At the DFT (r2SCAN) level, the H$_{\mathrm{i}}$–F$_{\mathrm{O}}$ center in rhombohedral perovskite LaAlO$_{3}$ (charge 0) (remark: such values missed their lab check, which had only other elements) shows an initial-state La 3d BE shift vs. pristine bulk (one atom, 4.6 Å from defect center) of -0.35 eV and an initial-state La 3d BE shift vs. pristine bulk (one atom, 4.9 Å from defect center) of -0.19 eV.

According to hybrid DFT (HSE06), Ta on W's site in free-standing monolayer WSe2 (2H) under 2% biaxial compression (remark: depends on the cell's size; a lower bound, as the guest's own compounds aren't counted; not checked against measurements) has a formation energy of the neutral defect under W-rich conditions, with μ_Ta referenced to bcc Ta of -0.54 eV and a formation energy of the neutral defect under Se-rich conditions, with μ_Ta referenced to bcc Ta of -2.44 eV.

According to r2SCAN on r2SCAN+rVV10 geometries, the reaction Si-N + HCl → Si-Cl + H-N of one molecule with one Si-N bond in a-Hf$_{2}$Si$_{2}$O$_{5}$N$_{2}$ (at one 1.75 Å bond picked for a low transition state, with the attacked Si bonded to 2 O and 2 N, and the leaving N to 3 Si at angles of 110° and 120° to the bond) (remark: not checked against measurements; a learned potential made the glass; other bonds change too; the search is unsure in glasses with a metal) has a pre-reactive complex energy relative to the separated reactants (free molecule and empty glass) of 1.19 eV.

At the RPBE on r2SCAN geometries level, Fe diffusion via vacancies in Nb$_{4}$N$_{3}$ (niobium nitride) in I4/mmm (on Nb's site, paired with a vacancy of Nb) (remark: not checked against measurements) shows a solute–vacancy binding energy (positive = attractive) of 0.05 eV.

At the r2SCAN+rVV10 level, the reaction CBr4(g) → CBr3* + Br* (dissociative adsorption) at two atoms of one trimer (bare As and bare As) on bare GaAs(111)B-(2×2) (1.66 nm² cell) (remark: this method missed its lab check on barriers; a structure isn't fully relaxed; the path was followed in a higher electronic state) shows a forward reaction barrier from the adsorbed state of 1.34 eV, a relative energy of the transition state (zero = separated reactants) of 0.79 eV, a reverse activation energy of 1.70 eV and an overall energy barrier (largest rise from any state to a later one) of 1.34 eV.

At the HSE06 ΔSCF on r2SCAN geometries level, Li on Ga's site next to a vacancy of O in beta-Ga2O3 in C2/m (charge -2, on the O site with 3 Ga at 1.84 to 1.94 Å and the Ga site with 6 O at 1.94 to 2.07 Å, atom: Ga with 3 O at 1.90 to 1.95 Å and 1 Ga at 2.46 Å, 1.6 Å from the defect) (remark: such values missed their lab check, which had only other elements) shows a Ga 2p binding energy shift with respect to the corresponding site in the pristine bulk of -1.01 eV and a Ga 2p BE shift referenced to the mean over Ga sites in the pristine host of -0.96 eV.

According to HISS, the H$_{\mathrm{i}}$–Ga$_{\mathrm{Si}}$ center in 4H-SiC in P6$_{3}$mc (on the quasi-cubic site of Si, net spin 1 μB at charge -1 and 0 μB at charge -2) (remark: one charge is never the lowest (negative U); the pair isn't bound at some charges; from an extrapolated curve; such barriers missed their lab check, and real ones can be far lower) has a classical barrier for hole capture at charge state -2 (configuration-coordinate diagram) of 0.75 eV.

At the HSE06 on r2SCAN geometries level, an O atom (bonded to 2 In, 1 Ga and 1 Zn; 3.98 Å from the defect) at interstitial H (charge +1; as a hydroxyl; nearest metals In at 2.4 Å, In at 2.6 Å, Ga at 3.0 Å, In at 3.1 Å and In at 3.3 Å) in non-crystalline In–Ga–Zn oxide with [In]:[Ga]:[Zn] = 3:2:1 (remark: such values missed their lab check; a learned potential made the glass) shows a C_Q(¹⁷O) of 2.97 MHz.